First-principles data

At the rev-vdW-DF2 level, Ti(N(CH3)2)2(NH2)Cp adsorbed on N/Ti-terminated TiN(100) (remark: this method missed its lab check; some starts fell apart, so it may be short-lived) shows a ΔE_form (ref. Ti(s), CH4(g), NH3(g), H2(g)) of 5.28 eV.
At the RPBE//rev-vdW-DF2 level, CH2N adsorbed on Al-terminated RuAl(100) (remark: the same calculation in rev-vdW-DF2 missed its lab check) shows a ΔEf (vs. CH4(g), NH3(g), H2(g)) of 1.60 eV.
According to HSE06 hybrid DFT, interstitial H atom in the vicinity of the a-HfO2/a-InGaZn4O7 interface (0.7 Å into a-HfO2 from interface 2, q = +1: 1 O neighbors, q = -1: 1 In + 1 Zn neighbors, EF = E_VBM(a-InGaZn4O7), H2 molecule reference) (remark: one site in one model; its depth differs with its charge; not checked against measurements) has a defect formation energy in charge state -1 of 3.45 eV.
At the rev-vdW-DF2 level, PF2 adsorbed on the Al/Co termination of CoAl(110) (remark: this method missed its lab check) shows a ΔEf (vs. HF(g), PH3(g), H2(g)) of -2.91 eV.
At the HISS level, an O vacancy near the interface of SiO2 on the polar faces of GaN (5.8 Å into the amorphous SiO2 from interface 1, the Ga face, (0001), of GaN against SiO2, at a site bonded to 2 Si, Fermi level at the VBM of GaN, against O2 molecules) (remark: one site in one model; includes a wider rearrangement of the stack; not converged with the cell's size; not checked against measurements) shows a defect formation energy in charge state +1 of 4.63 eV.
According to r2SCAN meta-GGA, one N atom replacing one O atom in amorphous In-Ga-Zn oxide (In:Ga:Zn atomic ratio 1:1:2) (O site, d(O–Ga) = 1.79, 1.85 Å and d(O–Zn) = 1.94 Å in the pristine structure, EF = E_CBM, chemical potentials from ½N2 and ½O2) (remark: a learned potential made the glass; not checked against measurements, and a related check on crystals missed; a single hole may be bound too weakly; one site in one model) has a formation energy in charge state 0 of 4.56 eV.
According to HISS, interstitial molecular N2 in amorphous gallium zinc oxide (Ga:Zn = 1:1) (next to a void, where at charge 0 it settles as molecular N2, both N atoms lacking metal bonds, Fermi level at the bottom of the conduction band, N2 gas as the reference state) (remark: a learned potential made the glass; not checked against measurements; without dispersion; one site in one model) has a formation energy in charge state 0 of 0.84 eV.
At the DD-PBE0 level, an interstitial O2 molecule in amorphous Ga-Zn oxide (Ga:Zn = 1:2) (at a site beside a void where it rests at charge 0 as a triplet O2 molecule, with O bonded to no metal, and O bonded to Zn at 2.48 Å, Fermi level at the conduction band minimum, against O2 gas) (remark: a learned potential made the glass; not checked against measurements, and a related check on crystals missed; without dispersion; one site in one model; includes a lasting rearrangement of the glass) shows a formation energy in charge state 0 of 0.30 eV and a formation energy in charge state -2 of -2.13 eV.
According to HISS, F on O's site in amorphous In-Ga oxide (In:Ga = 1:1) (at an O site originally bonded to Ga at 1.83 Å, In at 2.09 Å, In at 2.10 Å, Fermi level at the conduction band minimum, against ½F2 and ½O2) (remark: a learned potential made the glass; not checked against measurements; one site in one model; the ion has left its site, so it's more like an interstitial near a neutral vacancy) has a formation energy in charge state -1 of 0.58 eV.
According to optB88-vdW//rev-vdW-DF2, Ta(NH2)I on N-terminated ε-TaN(10-11) (remark: the same calculation in rev-vdW-DF2 missed its lab check) has a ΔE_form (ref. Ta(s), HI(g), NH3(g), H2(g)) of -3.39 eV.
According to rev-vdW-DF2, ring-C5 adsorbed on Mo(110) (ring-C5: a ring of bare carbon atoms) (remark: this method missed its lab check) has a formation energy (reference species: CH4(g), H2(g)) of 6.97 eV.
According to RPBE, a vacant surface lattice site on (111)-oriented fcc Rh (supercell enlarged to 150 sites, unreconstructed) (remark: not checked against measurements) has an E_form vs. bulk of 1.20 eV.